According to DFT-r2SCAN, In3Ga5NAs7 [P1] has a volumetric mass density of 5.962 g/cm³, an average nearest-neighbor distance of 2.361 Å, a lattice parameter a of 6.992 Å, a length of lattice vector b of 6.998 Å, a unit-cell edge length c of 7.010 Å and a mean nearest-neighbour (NN) separation for gallium of 2.211 Å.
According to DFT-HSE06, Pb2Hg2SeS3 [P3m1] has a volumetric mass density of 7.424 g/cm³, an average nearest-neighbor distance of 2.636 Å, a lattice parameter a of 8.443 Å, a unit-cell edge length c of 7.178 Å, a mean S–neighbor distance (3 nearest neighbors) of 2.657 Å and a mean Se–neighbor distance (3 nearest neighbors) of 2.753 Å.